Compound & Space group & Theory & Result & observed \\
\hline
TiSnS$_{2}$ & R-3m & r2SCAN & per-atom electron population of the occupied Ti(3d) states 2.8; normalized first moment of the occupied Ti 3d projected density of states about E$_{F}$ -3.33 eV; per-atom electron population of the occupied Sn(5s) states 1.7; normalized first moment of the occupied Sn 5s projected density of states about E$_{F}$ -6.54 eV; per-atom electron population of the occupied Sn(5p) states 2.0; per-atom electron population of the occupied S(3p) states 4.6 & - \\
La4Pd3Al & Pmm2 & r2SCAN & reflectivity at 450 nm 44 %; reflectivity at 550 nm 51 %; reflectivity at 633 nm 54 %; reflectivity at 650 nm 55 % & - \\
VCrMn & P4mm & r2SCAN & density of states at the Fermi energy 0.46 per eV per atom & - \\
Ca$_{2}$UPuN$_{4}$ & P2/m & r2SCAN & net magnetic moment μ 0.75 Bohr magnetons per atom & - \\
MgPd$_{3}$B & Cc & r2SCAN & per-atom electron population of the occupied Pd(4d) states 9.3; normalized first moment of the occupied Pd 4d projected density of states about E$_{F}$ -3.47 eV; per-atom electron population of the occupied B(2p) states 2.5; normalized first moment of the occupied B 2p projected density of states about E$_{F}$ -4.53 eV & - \\
Nb$_{4}$FeGe & P4/mcc & r2SCAN & intraband plasma frequency 1.83 eV; Fermi-surface rms average of v$_{F}$ 1.65 ×10⁵ m/s; interconnect figure of merit ρλ 26.8 ×10⁻¹⁶ Ω m²; lowest free-carrier plasma energy 1.71 eV; largest principal value of ω$_{p}$ 2.03 eV; resistivity scaling figure of merit ρλ for the best axis 25.2 ×10⁻¹⁶ Ω m² & - \\
LiRaAs & P6$_{3}$/mmc & r2SCAN+rVV10 & splitting of the top two valence bands 0.00 eV & - \\
CuIn$_{3}$Ga$_{3}$Ge$_{2}$ & P-62m & r2SCAN & mean ε2 over 800–2500 nm (interband only, no Drude term) 96 & - \\
KMnF3 & I4/mcm & r2SCAN+U & band gap pressure coefficient 1.6 meV/GPa; calculated volume deformation potential of the band gap a$_{V}$ -0.10 eV; calculated dE_g^dir/d ln V -0.41 eV; logarithmic derivative of the magnetic moment with respect to volume 0.06; bulk modulus −V(∂P/∂V) 64.5 GPa & KMnF3 (cubic perovskite, Pm-3m): bulk modulus 64 GPa (298 K, Murnaghan equation of state fit, X-ray diffraction under pressure) \\
VIBr3 & Pmn21 & r2SCAN+U+rVV10 & enthalpy of formation -0.66 eV/atom & - \\
CrNi15Cu4 & P4/mmm & r2SCAN & Ni–Cu nearest-neighbor distance 2.47 Å; nearest-neighbour spacing d(Ni–Ni) 2.47 Å; Cr–Ni nearest-neighbor distance 2.48 Å & - \\
La3NiPt & P21/m & r2SCAN & per-atom electron population of the occupied La(5d) states 2.2; normalized first moment of the occupied La 5d projected density of states about E$_{F}$ -1.83 eV; per-atom electron population of the occupied La(4f) states 0.2; normalized first moment of the occupied La 4f projected density of states about E$_{F}$ -1.82 eV; per-atom electron population of the occupied Ni(3d) states 8.9; normalized first moment of the occupied Ni 3d projected density of states about E$_{F}$ -1.88 eV & - \\
ZnInSnS4 & Imma & r2SCAN & per-atom electron population of the occupied Zn(3d) states 10; normalized first moment of the occupied Zn 3d projected density of states about E$_{F}$ -7.94 eV; per-atom electron population of the occupied In(5s) states 0.9; normalized first moment of the occupied In 5s projected density of states about E$_{F}$ -7.71 eV; per-atom electron population of the occupied In(5p) states 1.5; per-atom electron population of the occupied Sn(5s) states 1.6 & - \\
LiPb2GaCl6 & R3 & r2SCAN+rVV10 & m$_{e}$* in the ab plane 1.8 m₀; effective electron mass in the c direction 2.0 m₀ & - \\
Cs$_{2}$AgYF$_{6}$ & Fm-3m & r2SCAN & Y–F nearest-neighbor distance 2.17 Å; Ag–F nearest-neighbor distance 2.44 Å; Cs–F nearest-neighbor distance 3.26 Å & - \\
Rb3Y2ScSe6 & C2/m & r2SCAN+rVV10 & average Bader volume per Rb atom 27.8 Å³; average Bader volume per Y atom 15.3 Å³; average Bader volume per Sc atom 11.2 Å³; average Bader volume per Se atom 37.5 Å³ & - \\